Calculated properties

tetragonal Pt3Al [P4/mbm] | TM | reflectivity R(λ = 589 nm) 59.14 % | n at 589 nm 4.137 | Im(ñ) at 589 nm 3.757 | n at 193 nm 1.891 | Im(ñ) at 193 nm 1.683